First-principles data

When Be₂CdS₅Zn₂ (No. 160) (at 4 GPa) is calculated with r2SCAN meta-GGA, the volumetric strain is -4.594 %. When CGeSi₈ (No. 160) (at 4 GPa) is calculated with r2SCAN meta-GGA, the volumetric strain is -3.618 %. We ran r2SCAN meta-GGA on ordered Mg₀.₅Cd₀.₂₅Zn₀.₂₅O (No. 166) (at 15 GPa) and found that its volumetric strain is -7.324 %. When CaCd2ZnSe4 (R3m) (at 2 GPa) is calculated with HSE06 hybrid DFT, the volumetric strain is -3.904 %. When Al₃AsSb₂ (No. 156) (at 1 GPa) is calculated with r2SCAN meta-GGA, the volumetric strain is -1.578 %. We ran r2SCAN meta-GGA on elemental manganese (Mn) (No. 166) (at 15 GPa) and found that its volumetric strain is -4.311 %. We ran r2SCAN meta-GGA on Se₄SnZn₂ (No. 82) (at 1.5 GPa) and found that its volumetric strain is -3.436 %. When KLaO₂ (No. 166) (at 2.5 GPa) is calculated with GGA-PBEsol, the volumetric strain is -3.343 %. When KNa₂O₄V (No. 121) (at 7.5 GPa) is calculated with HSE06 hybrid DFT, the volumetric strain is -12.65 %. We ran r2SCAN meta-GGA on ordered Cd₀.₂₅Zn₀.₇₅S (No. 160) (at 3 GPa) and found that its volumetric strain is -3.768 %. When 3R-tantalum(IV) selenide (at 4 GPa) is calculated with r2SCAN+D3(BJ), the volumetric strain is -7.154 %. When Cl₆CsLiTe (No. 149) (at 8 GPa) is calculated with r2SCAN meta-GGA, the volumetric strain is -26.74 %. We ran r2SCAN meta-GGA on ordered Si₀.₅Ge₀.₅ (No. 187) (at 3 GPa) and found that its volumetric strain is -3.221 %. When chalcopyrite copper aluminium ditelluride (at 1.5 GPa) is calculated with GGA-PBEsol, the volumetric strain is -2.410 %. When Y2AsN (P4/mmm) (at 10 GPa) is calculated with r2SCAN meta-GGA, the volumetric strain is -7.840 %. We ran r2SCAN meta-GGA on In2Ga2As3Sb (P3m1) (at 0.5 GPa) and found that its volumetric strain is -0.856 %. We ran r2SCAN meta-GGA on I₆MgRbSb (No. 149) (at 4 GPa) and found that its volumetric strain is -18.76 %. We ran r2SCAN meta-GGA on Ga₂HgS₂Se₂ (No. 5) (at 3 GPa) and found that its volumetric strain is -6.176 %. When HfSSe₃Sn (No. 156) (at 1 GPa) is calculated with HSE06+D3, the volumetric strain is -4.061 %. When Hf₂Se₃Te₃Ti (No. 156) (at 1 GPa) is calculated with r2SCAN+D3(BJ), the volumetric strain is -3.146 %. When ordered Sc₀.₂₅In₀.₂₅Ga₀.₅N (No. 156) (at 3 GPa) is calculated with r2SCAN meta-GGA, the volumetric strain is -1.768 %. When ordered Si₀.₅Ge₀.₂₅Sn₀.₂₅ (No. 156) (at 0.5 GPa) is calculated with r2SCAN meta-GGA, the volumetric strain is -0.685 %. We ran GGA-PBEsol on AuNi₂Pt₃ (No. 123) (at 7.5 GPa) and found that its volumetric strain is -2.866 %. When cobalt disilicide (CoSi₂) (No. 140) (at 6 GPa) is calculated with r2SCAN meta-GGA, the volumetric strain is -2.857 %.